When monoclinic AuHgRbS₂ [P2/c] is calculated with r2SCAN+rVV10, the EFG V_zz (Rb) is 2.34 ×10²¹ V/m², the η of the EFG at Rb is 0.02, the absolute value of eQV_zz/h at the rubidium nucleus is 7.57 MHz, the highest pure quadrupole resonance frequency of rubidium is 3.78 MHz, the EFG V_zz (S) is -2.92 ×10²¹ V/m² and the η of the EFG at S is 0.72. We ran GW (G0W0@r2SCAN) on tetragonal O₆Sc₂Sr₃ [I4/mmm] and found that its calculated electronic band gap is 4.67 eV. We ran DFT-r2SCAN on monoclinic Au₂Cu₄La₃ [C2/m] and found that its total DOS at the Fermi energy calculated with SOC is 0.63 per eV per atom. When tetragonal Ca₂Ga₁₀Pt [I4/mmm] is calculated with DFT-r2SCAN, the absorption cross section per unit volume of a small sphere in water from 400 to 700 nm is 11 μm²/μm³ and the absorption cross section per unit volume of a small sphere in water from 700 to 1350 nm is 5.5 μm²/μm³. We ran r2SCAN+U on Cs2Co3ScF12 [P-1] and found that its fully spin-polarised energy range at the top of the valence band is 0.14 eV and its onset of opposite-spin states above the bottom of the conduction band is 3.29 eV. We ran DFT-r2SCAN on monoclinic FeLa₃Sn₃ [C2/m] and found that its bulk elastic modulus is 60 GPa. We ran r2SCAN+rVV10 on monoclinic AsIr₂La₆Se₃ [C2/m] and found that its interband contribution to ε_2 at 3 eV is 12 and its interband contribution to ε_2 at 5 eV is 8.9. When monoclinic Br₄CaLa [C2/c] is calculated with r2SCAN+rVV10, the electronic density of states at the Fermi level N(E_F) is 0.12 per eV per atom. We ran DFT-r2SCAN on tetragonal CoIr₃ [P4/mmm] and found that its lightness in the CIE L*a*b* color space is 89, its a* is 0.00, its b* (CIELAB color) is 1 and its colour coordinate C* (CIELAB) is 1. We ran DFT-r2SCAN on HfZr2Zn [P4/mmm] and found that its bulk elastic modulus is 103 GPa. We ran DFT-r2SCAN on monoclinic Mg₂Zr [C2/m] and found that its plasma frequency is 3.29 eV, its Fermi velocity v_F (rms) is 3.82 ×10⁵ m/s, its ρ·λ is 18.7 ×10⁻¹⁶ Ω m², its smallest principal plasma frequency is 3.23 eV, its largest principal plasma frequency is 3.37 eV and its best-axis ρλ is 17.7 ×10⁻¹⁶ Ω m². We ran DFT-r2SCAN on monoclinic AgLa₂Sn₂ [C2/m] and found that its net magnetization is 0.00 Bohr magnetons per atom.